Crystal & Space group & Case & Method & Remark & Result \\
\hline
germanium(II) telluride (GeTe) & R3m & polar rhombohedral structure, in biaxial tension in (10-10), equal strains in the plane, free along its normal & DFT (r2SCAN) & not checked against measurements; approximate; only a few wavevectors were tested & ideal strength (true stress, limited by elastic instability) 1.95 GPa; biaxial engineering strain at first instability 4.2 % \\
LiF & Fm-3m & in tension along [111], other stresses relaxed & DFT (r2SCAN) & not checked against measurements; approximate; only a few wavevectors were tested & ideal strength (true stress, limited by elastic instability) 21.8 GPa; tensile engineering strain at first instability 16.1 % \\
titanium disilicide (TiSi2) & Cmcm & C49 structure with a < c < b, shear stress on (010) along [100] only, all other components zero & DFT (r2SCAN) & not checked against measurements; approximate; only a few wavevectors were tested & ideal strength (true stress, limited by elastic instability) 16.8 GPa; engineering shear strain at the onset of instability 19.8 % \\
indium monoarsenide (InAs) & F-43m & under uniaxial compression along [111], all other stress components relaxed & DFT (r2SCAN) & not checked against measurements; approximate; only a few wavevectors were tested & ideal strength (true stress, limited by elastic instability) 14.1 GPa; compressive ε_eng at instability onset 19.2 % \\